Calculated properties

At the DFT-PBEsol level, orthorhombic BaGa2Se2Te2 (No. 66) shows a minimum optical phonon frequency ω_min at the Γ point (imaginary modes negative) of 25.31 cm^-1. At the PET-OMat-S (machine-learned potential) level, tetragonal Cu3AgIn5 (No. 119) shows a minimum optical phonon frequency ω_min at the Γ point (imaginary modes negative) of 45.06 cm^-1. According to PET-OMAD-S (machine-learned potential), monoclinic ZnSc2SnN4 (No. 6) has a minimum optical phonon frequency ω_min at the Γ point (imaginary modes negative) of 100.2 cm^-1. According to DFT-PBEsol, rhombohedral Zr5Zn2C3 (No. 166) has a minimum optical phonon frequency ω_min at the Γ point (imaginary modes negative) of 28.09 cm^-1.